the gas-phase addition Mo((CH3)3CN)2Cl2 + HI → Mo((CH3)3CNH)((CH3)3CN)Cl2I; transition-state theory with Eckart tunneling on PBE0-D3(BJ)//ωB97X-D3(BJ) (remark: not checked against measurements; may be far slower at low pressure); log10 of the bimolecular rate constant in cm³/(molecule·s) at 100 °C (high-pressure limit): -13.3; log10 of the bimolecular rate constant in cm³/(molecule·s) at 200 °C (high-pressure limit): -13.4; log10 of the bimolecular rate constant in cm³/(molecule·s) at 300 °C (high-pressure limit): -13.4; log10 of the bimolecular rate constant in cm³/(molecule·s) at 400 °C (high-pressure limit): -13.4
SiH2I adsorbed on Si-terminated C54-TiSi2(111) precovered with 4.4 CH3CH(CH3)O per nm², 1.36 nm² cell; rev-vdW-DF2 (remark: this method missed its lab check on clean surfaces; the surface itself rearranges; the layer rearranges into a higher form than its reference, and a lower one may exist; the layer has a lower arrangement that the search missed; the search may have missed a lower arrangement of the layer); formation energy relative to SiH4(g), HI(g) and H2(g): -0.59 eV; adsorption energy penalty vs. the clean surface (positive = weaker binding): 0.90 eV